DFT results

With GFN1-xTB (tight binding), we obtain for wurtzite BP (P6_3mc, no. 186) (+3% axial strain along [11-20] at fixed cross-section) a lowest optical phonon at the zone centre (negative if imaginary) of 190.4 cm⁻¹.
With DFT (LDA), we obtain for CsBaClBr2 (P4/mmm) a lowest optical phonon at the zone centre (negative if imaginary) of -57.03 cm⁻¹.
With PET-MAD-S 1.6 (machine-learned potential), we obtain for TiW (Cmmm, no. 65) (applied [010]–[100] shear of +2.4%) a lowest optical phonon at the zone centre (negative if imaginary) of 142.6 cm⁻¹.
With DFT-PBEsol, we obtain for AgAuTe (Cmcm, no. 63) (ε_[001] = -1.5%, uniaxial) a lowest optical phonon at the zone centre (negative if imaginary) of 22.64 cm⁻¹.
With PET-OMAD-S+D3(BJ) (machine-learned potential), we obtain for Mo2SSe2Te (P3m1, no. 156) (at a pressure of 2 GPa) a lowest optical phonon at the zone centre (negative if imaginary) of 39.71 cm⁻¹.
With PET-OMat-S (machine-learned potential), we obtain for Ba2SbVO6 (Fm-3m, no. 225) a lowest optical phonon at the zone centre (negative if imaginary) of 118.1 cm⁻¹.
With DFT-PBEsol, we obtain for Cs3AgO (P63/mmc) (-1% biaxial strain in the (10-10) plane) a lowest optical phonon at the zone centre (negative if imaginary) of 21.35 cm⁻¹, a mean electronic relative permittivity of 5.536 and a long-wavelength refractive index (mean over directions) of 2.353.
With PET-MAD-S 1.6 (machine-learned potential), we obtain for HfMoN2 (P-6m2) a lowest optical phonon at the zone centre (negative if imaginary) of -131.6 cm⁻¹.
With SevenNet-0 (machine-learned potential), we obtain for Fe5Pt3Ni2 (P4/mmm, no. 123) a lowest optical phonon at the zone centre (negative if imaginary) of 39.56 cm⁻¹.
With PET-OMat-S (machine-learned potential), we obtain for HfCrN2 (P-6m2) a lowest optical phonon at the zone centre (negative if imaginary) of 186.8 cm⁻¹.
With DFT-PBEsol, we obtain for fluorite-type MgF2 a lowest optical phonon at the zone centre (negative if imaginary) of 258.0 cm⁻¹, a mean electronic relative permittivity of 2.121, a long-wavelength refractive index (mean over directions) of 1.456 and a birefringence (extraordinary less ordinary index) of 0.000. Experiment gives MgF2 (P42/mnm) a refractive index of 1.39 (at 633 nm) and a size of the birefringence of 0.012 (single crystal, at 589.3 nm). Experiment gives MgF2 (rutile, P42/mnm) an electronic permittivity of 1.9.
Calculations on h-BN (P6_3/mmc, no. 194) (under biaxial strain of -1.5% in the (0001) plane, other dimensions fixed) with rev-vdW-DF2 yield a lowest optical phonon at the zone centre (negative if imaginary) of 36.38 cm⁻¹.
With MACE-MPA-0 (machine-learned potential), we obtain for Mg5S3Se2 (R3m) a lowest optical phonon at the zone centre (negative if imaginary) of 40.93 cm⁻¹.
With PET-OMAD-S (machine-learned potential), we obtain for WSiC2 (Cm, no. 8) a lowest optical phonon at the zone centre (negative if imaginary) of 56.21 cm⁻¹.
With PET-MAD-S 1.6+D3(BJ) (machine-learned potential), we obtain for HfSSe (C2/m) (at 6 GPa) a lowest optical phonon at the zone centre (negative if imaginary) of 59.51 cm⁻¹.
Calculations on Ga2AlAs3 (P3m1, no. 156) with PET-OMat-S (machine-learned potential) yield a lowest optical phonon at the zone centre (negative if imaginary) of 54.72 cm⁻¹.
With MEAM (force field), we obtain for Pd (Fd-3m) a lowest optical phonon at the zone centre (negative if imaginary) of 92.49 cm⁻¹.
With DFT-PBE, we obtain for Al5GaP6 (P31m) (+0.8% biaxial strain in the (0001) plane) a lowest optical phonon at the zone centre (negative if imaginary) of 98.32 cm⁻¹.
With PET-MAD-S 1.6 (machine-learned potential), we obtain for ZrAlB4 (Pmmm, no. 47) a lowest optical phonon at the zone centre (negative if imaginary) of 144.4 cm⁻¹.
Calculations on GeHf5N8 (R-3m, no. 166) with PET-OMat-S (machine-learned potential) yield a lowest optical phonon at the zone centre (negative if imaginary) of 49.94 cm⁻¹.
With PBEsol+D3(BJ), we obtain for BaSrO2 (R-3m, no. 166) a lowest optical phonon at the zone centre (negative if imaginary) of 79.98 cm⁻¹ and a mean electronic relative permittivity of 4.147.
Calculations on wurtzite GaN (P63mc) (+1.5% biaxial strain in the (0001) plane, other dimensions held) with GFN1-xTB (tight binding) yield a lowest optical phonon at the zone centre (negative if imaginary) of 96.75 cm⁻¹.
Calculations on RhAgCuIn (Pmmm) with vdW-DF-cx yield a lowest optical phonon at the zone centre (negative if imaginary) of 112.5 cm⁻¹.
Calculations on wurtzite CdS (P63mc) with r²SCAN+SOC yield a lowest optical phonon at the zone centre (negative if imaginary) of 42.39 cm⁻¹.